With rev-vdW-DF2, we obtain for the band of the O-H stretch of weakly hydrogen-bonded OH bonded to Al and Si (one mode per cell) at the reacting site before the step Al-O-H* + HfCl4 → Al-O-HfCl3* + HCl (earlier: AlMe3 monomer binds at O-H and loses Me as CH4, then H2O replaces the grafted group's Me with OH, releasing CH4 (twice)) on low-cristobalite SiO₂(101) (single-silanol coverage: 4.9 nm⁻²) (1.6 nm² supercell) a ⟨d⟩ of the stretching bonds of 0.989 angstrom.
Calculations on the band of the antisymmetric N-H stretch of weakly hydrogen-bonded NH2 bonded to Si (mixed with the symmetric N-H stretch of hydrogen-bonded NH2 bonded to Si; one mode per cell) at the reacting site before the step N-H* + HfCl4 → N-HfCl3* + HCl on a-Si₃N₄ with 4.3 NH₂ sites/nm² and 4.3 NH sites/nm² (1.2 nm² supercell) with rev-vdW-DF2 (remark: one small patch, and a learned potential made the glass) yield a ⟨d⟩ of the stretching bonds of 1.026 angstrom.
Calculations on the band of the symmetric B-H stretch of BH2 bonded to Si (one mode per cell) at the reacting site after the step BH3(g) → BH2* + H* (at two neighbouring top atoms (bare Si and bare Si)) on otherwise H-covered Si(111) (1.2 nm² cell) with r2SCAN+rVV10 (remark: the product may have lower forms) yield a ⟨d⟩ of the stretching bonds of 1.194 angstrom and a k∥ (Cartesian, interatomic, along the bond) of 22.1 eV/Å².
Calculations on the band of the symmetric Mo-N stretch of NH bonded to two Mo and N (mixed with the skeletal bend at NH bonded to two Mo and N; one mode per cell) at the reacting site after the step N2H4 → NHNH2* + H* (N2H4 dissociates at a bond to H) on θ_O = 0.5 ML on Mo(110), threefold hollow sites, (2×1) (1.1 nm² supercell) with r2SCAN+rVV10 (remark: the product may have lower forms) yield a ⟨d⟩ of the stretching bonds of 2.144 angstrom, a k∥ (Cartesian, interatomic, along the bond) of 8.7 eV/Å² and a band composition (share of the assigned motion) of 55 %.